Computed values

| Crystal | Case | Method | Mass-weighted atomic displacement between the relaxed 0 and -1 charge states [amu^½ Å] | Largest atomic displacement between the 0 and -1 charge states [Å] |
|---|---|---|---|---|
| monoclinic HfO2 | Al-vacancy pair (AlHf–VO), on the O site with 4 Hf neighbours at a mean 2.20 Å, net spin 1 μB at charge 0 and 0 μB at charge -1, in a metastable form at charge 0 | HISS | 2.81 | 0.11 |